Calculations on Cr3Mn2Cu2Al3Si8 [P4/mmm] (gap: HSE06, wavelength: 365, period: 100, width: 30, height: 150) with an index that was given by hand (remark: with an index that was given by hand) yield a polarization extinction ratio (PER) of the wire grid at 365 nm of 65.6 dB, a wire grid polarizer transmission (365 nm) of 58 %, a refractive index n of the film at 365 nm of 4.04 and an extinction coefficient κ of the film at a wavelength of 365 nm of 2.41.

With HSE06 hybrid DFT, we obtain for CdAsP [Pna2₁] a calculated band gap E_g of 1.83 eV.

With r2SCAN meta-GGA, we obtain for LaPt2O4 [I41/a] an elastic shear modulus of 40 GPa and a Young's modulus of elasticity of 110 GPa.

With r2SCAN meta-GGA, we obtain for Si5As2 [C2/m] a volume per atom of 22.2 Å3/atom.

With HSE06 hybrid DFT, we obtain for Cd₂Te₃O₈ [P1] a calculated band gap E_g of 4.59 eV.

With r2SCAN meta-GGA, we obtain for LuTe₂ [P-3m1] an rms group velocity of electrons at the Fermi energy of 5.26 10⁵ m/s, an a-axis plasma frequency of 4.29 eV, a b-axis plasma frequency of 4.29 eV and a ħω_p,c of 3.48 eV.

Calculations on Cu₂Ti₂GeO₈ [C2/m] with r²SCAN+U yield a lowest zone-center optical phonon frequency of 88 cm-1.

With r2SCAN meta-GGA, we obtain for Ta3Zn2GaC [Fd-3m] a bulk modulus K of 195 GPa.

Calculations on Zn₂SnAs₂Se [I-4m2] with r2SCAN meta-GGA yield an elastic shear modulus of 34 GPa and a Young's modulus of elasticity of 86 GPa.

Calculations on MgZnO₂ [P4/mmm] (temperature: 300, grain: 20) with Boltzmann equation in PET-MAD, on a structure that the potential relaxed and DFT didn't yield a κ_C/(κ_P + κ_C) at room temperature (phonon BTE, ML potential) of 2.60 %, a four-phonon scattering fraction for heat-carrying phonons at room temperature (BTE, MLIP) of 8.5 %, a Λ_50 at room temperature (phonon BTE, MLIP) of 50.2 nm, a BTE-calculated a-axis lattice thermal conductivity κ_L at room temperature using a machine learning potential (MLP) of 18.04 W/(m·K), a MLIP-based phonon thermal conductivity in the b direction at room temperature from Boltzmann transport theory of 18.04 W/(m·K) and a phonon thermal conductivity along the c axis at room temperature from the BTE with an ML potential of 13.71 W/(m·K).

Calculations on LuCoGe [P-62m] with r2SCAN meta-GGA yield a bulk modulus K of 107 GPa.

With r2SCAN meta-GGA, we obtain for the PdBi(10-10) surface [P6₃/mmc] a surface energy σ of 0.71 J/m2.